Computed values

Within ωB97M-V without VV10//ωB97X-D3(BJ), gaseous CoI2 (name: cobalt diiodide) is found to have a dipole moment of 0.00 D.
gaseous GaFCl2 (name: dichlorofluorogallium) was studied in ωB97M-V without VV10//ωB97X-D3(BJ), where its dipole moment equals 0.92 D.
gaseous Ge(CH2tBu)Cl3 was studied in PBE0-D3(BJ), where its dipole moment equals 3.44 D, its HOMO energy equals -8.69 eV, its theoretical HOMO-LUMO gap equals 7.40 eV, its zero-point energy equals 405.5 kJ/mol, its standard entropy at 298 K equals 475 J/(mol K) and its harmonic wavenumber of the strongest infrared band equals 426 cm-1.
Within PBE0-D3(BJ), gaseous TiF4(thf) (thf: tetrahydrofuran) is found to have a dipole moment of 5.80 D, a HOMO energy of -8.95 eV, a theoretical HOMO-LUMO gap of 6.72 eV, a zero-point energy of 339.1 kJ/mol, a standard entropy at 298 K of 451 J/(mol K) and a harmonic wavenumber of the strongest infrared band of 738 cm-1.